Computed values

PET-MAD-S 1.6 (machine-learned potential) predicts that cubic TiSiO4 (F-43m) (+2.4% shear, axes [110] and [001]) has an energy relative to the unstrained structure of 1.195 meV atom⁻¹ and a σ_shear of 0.808 GPa.
DFT (PBEsol) gives monoclinic Al3GaIn2N6 (Cm) ((001) in-plane biaxial strain of -0.75%) an electron effective mass m* of 0.20 m₀.
HSE06@PBE predicts that AlNbO4 (Cmmm) (+1% biaxial strain in the (001) plane) has a theoretical lowest direct band-gap energy E_dir of 3.348 eV.
DFT (r2SCAN) predicts that hexagonal Pt3Pd3GeSi2 (P-6) has an average volume per atom of 15 A^3/atom.
DFT (LDA) predicts that CoAl (R-3m) (+1% biaxial strain in the (0001) plane, other dimensions held) has an electronic DOS in a window of about ±0.2 eV centered on the Fermi energy of 0.917 states/eV per atom, a ⟨vF⟩ of 2.554 10⁵ m/s, a near-EF spin polarization of -39.60 % and a maximum site-projected spin moment of 1.272 μ_B.
WC predicts that rhombohedral AlScO3 (R-3) has a theoretical bandgap of 4.5 eV.
DFT (PBE) predicts that Ho2FeGa8 (P4/mmm) has a unit cell dimension a of 4.231 angstrom and a unit-cell parameter c of 11.16 angstrom.
DFT (PBEsol) gives monoclinic Ta2CdO6 (C2/m) (using the CdV2O6 cell parameters) an average nearest-neighbour interatomic distance of 1.883 angstrom and a mean bond length between the Ta site and its 4 nearest neighbours of 1.865 angstrom.
DFT (PBE) gives Ba2ZrTiO6 (Amm2) (on the lattice of Pb2ZrTiO6) a static k value of 36.
mBJ predicts that orthorhombic Sn2ScKO6 (Amm2) (using the KScTi2O6 cell parameters) has a hole effective mass (harmonic mean over directions) of 1.957 m₀.
DFT (PBE) predicts that trigonal PtSiCSn (P3m1) (pressurized to 6 GPa) has a volumetric change of -4.833 %.
LAK gives Si3GeSn2 (Imm2) (+1% biaxial strain in the (001) plane) (remark: doubtful: the gap is so narrow that the bands may be crossed or inverted) a theoretical lowest direct band-gap energy E_dir of 0.105 eV.
MACE-MPA-0 (machine-learned potential) predicts that trigonal ordered Cd0.25Hg0.25Zn0.5S (P3m1) has a ΔEf of -0.6 eV per atom.
PET-OMat-S (machine-learned potential) gives cristobalite-like GeSe2 (I-42d) (-1.6% uniaxial strain parallel to [100]) an average volume per atom of 30 A^3/atom.
PBE+U gives orthorhombic CrInF5 (Cmcm) a maximum site-projected spin moment of 3.780 μ_B.
DFT (PBEsol) predicts that hexagonal Mn4TaSc (P-6m2) ((0001) in-plane biaxial strain of +1.6%) has a strain component in the direction normal to (0001) of -1.561 %.